First-principles data

1. ThSiCl (space group P-3m1): optB86b-vdW E<sub>form</sub> -1.36 eV per atom
2. Be4Br3F5 (space group P1): HSE E<sub>form</sub> -2.53 eV per atom
3. Nb<sub>3</sub>Na<sub>2</sub>B<sub>12</sub> (space group R-3m): GGA-PBE V/N 9.9 Å³ per atom
4. ZrBa<sub>2</sub>Na<sub>2</sub>O<sub>5</sub> (space group P4/mmm): r²SCAN V/N 16.3 Å³ per atom